- amorphous In-Ga-Zn oxide (In:Ga:Zn = 1:3:2), In atom (bonded to 6 O; 2.68 Å from the defect) at an O vacancy holding two H (charge 0; as two H on metals; the missing O was bonded to 2 Ga and 1 Zn; nearest metals Ga at 1.7 Å, Zn at 2.0 Å, Ga at 2.0 Å, Ga at 3.1 Å and In at 3.4 Å): r2SCAN (remark: such values missed their lab check, which had only other elements; a learned potential made the glass) ¹¹⁵In nuclear quadrupole coupling constant (C_Q) 321 MHz, asymmetry ηQ of the quadrupole coupling tensor 0.63
- amorphous InGaZnO4 generated with a cooling rate of 270 K/ps, In atom (bonded to 5 O; 3.97 Å from the defect) at an O vacancy (charge 0; the missing O was bonded to 1 In, 1 Ga and 1 Zn; nearest metals Zn at 1.3 Å, Ga at 2.0 Å, In at 2.4 Å, Ga at 3.2 Å and Ga at 3.5 Å): LAK on r²SCAN geometries (remark: such values missed their lab check, which had only other elements; a learned potential made the glass) ¹¹⁵In nuclear quadrupole coupling constant (C_Q) 294 MHz
- amorphous indium gallium zinc oxide with an atomic ratio of In:Ga:Zn = 2:1:1, In atom (bonded to 6 O; 3.94 Å from the defect) at an O vacancy holding one H (charge +1; as H on metal; the missing O was bonded to 2 Ga and 1 Zn; nearest metals Ga at 1.9 Å, Zn at 1.9 Å, Ga at 2.4 Å, Ga at 2.4 Å and Ga at 3.4 Å): LAK on r²SCAN geometries (remark: such values missed their lab check, which had only other elements; a learned potential made the glass) ¹¹⁵In nuclear quadrupole coupling constant (C_Q) -178 MHz
- amorphous In-Ga-Zn oxide (In:Ga:Zn = 2:2:1), In atom (bonded to 6 O; 3.30 Å from the defect) at interstitial H (charge -1; as H on metal; nearest metals Zn at 1.6 Å, In at 2.0 Å, In at 3.3 Å, Ga at 3.4 Å and In at 3.6 Å): HSE06 on r²SCAN geometries (remark: such values missed their lab check, which had only other elements; a learned potential made the glass; usually not the lowest form at this charge; includes a lasting rearrangement of the glass; the sign means little, as η is near 1) ¹¹⁵In nuclear quadrupole coupling constant (C_Q) 248 MHz